Computed values

With r²SCAN+rVV10//rev-vdW-DF2, we obtain for Al–N(CH₃)₂ bond scission in surface-bound Al(N(CH₃)₂)3, yielding Al(N(CH₃)₂)2* and N(CH₃)₂*, on Al/Ni-terminated NiAl(110) with a coadsorbed CH₂CHCH₂ layer of 3.0 per nm² (surface cell area 1.64 nm²) (remark: the same calculation in rev-vdW-DF2 missed its lab check on clean surfaces' barriers; the layer rearranges into a higher form than its reference, and a lower one may exist) a forward activation barrier from the adsorbed reactant of 0.92 eV, an apparent activation energy relative to the gas-phase reactant of -0.70 eV and a transition-state energy relative to that on the clean surface, both referenced to the gas phase of 1.31 eV.